DFT results

DFT-r2SCAN run on Al25Ti3 in R-3m, #166 finished: volume = 16 Å³/atom
DFT-r2SCAN run on N2O3Zr3 in Cmc21, #36, (110) face finished: surface energy per unit area = 1.1 J/m²